Calculated properties

| formula | space group | system | method | remark | result |
|---|---|---|---|---|---|
| PbMg(CO3)2 | R-3 | - | DFT-r2SCAN | - | B0 91 GPa |
| potassium copper antimonide KCu4Sb2 | R-3m | - | DFT-r2SCAN | - | density 6.17 g/cm^3; energy above the convex hull of competing phases 6 meV/atom; cohesive energy (E_coh) 3.24 eV atom⁻¹; density of states at the Fermi level 0.24 per eV per atom |
| manganese selenide Mn2Se3 | P-3m1 | - | DFT-r2SCAN | - | net magnetization 1.60 Bohr magnetons per atom |
| thallium aluminum chromium fluoride TlAlCrF7 | Pc | - | r²SCAN+rVV10 | - | formation energy -3.23 eV atom⁻¹ |
| Eu2O2Br | P-3m1 | - | DFT-r2SCAN | the magnetic order is undecided | largest atomic magnetic moment 6.31 μB; saturation magnetization 1.50 T; modulus of the electron spin polarization P(EF) 100 %; ferromagnetic stabilization energy relative to the lowest competing magnetic order 3 meV per magnetic atom |
| beryllium boride BeB7 | Cm | - | r²SCAN+rVV10 | - | density 2.40 g/cm^3; energy above the convex hull of competing phases -51 meV/atom; cohesive energy (E_coh) 6.09 eV atom⁻¹ |
| elpasolite Cs2NaYBr6 | - | - | DFT-HSE06 | - | formation energy -2.02 eV atom⁻¹ |
| KSiBO4 | I-4 | - | DFT-r2SCAN | - | density 2.74 g/cm^3; energy above the convex hull of competing phases 40 meV/atom; cohesive energy (E_coh) 6.00 eV atom⁻¹ |
| Zr2Nb4Al4C9 | R-3m | no spin | DFT-r2SCAN | - | modulus of rigidity 166 GPa; tensile modulus 404 GPa |
| intermetallic Cs2Pt | Pnma | - | r²SCAN+rVV10 | - | formation energy -0.11 eV atom⁻¹ |
| thallium silver indium telluride Tl2Ag3InTe4 | P42/mcm | - | r²SCAN+rVV10 | - | formation energy -0.25 eV atom⁻¹ |
| ZrZn | R-3m | - | r²SCAN+rVV10 | - | density 7.24 g/cm^3; energy above the convex hull of competing phases 23 meV/atom; cohesive energy (E_coh) 4.13 eV atom⁻¹; density of states at the Fermi level 0.61 per eV per atom |
| cesium copper antimonide Cs5CuSb2 | R-3m | - | DFT-r2SCAN | - | formation energy -0.49 eV atom⁻¹ |
| K4TeI2 | P4122 | - | r²SCAN+rVV10 | - | cell volume per atom 54.2 Å³/atom |
| zinc thorium tungsten oxide ZnThWO6 | P-1 | - | DFT-r2SCAN | - | cell volume per atom 13.6 Å³/atom |
| strontium platinum oxide SrPtO3 | Cmcm | - | vdW-DF3-opt2 | - | cell volume per atom 12.5 Å³/atom |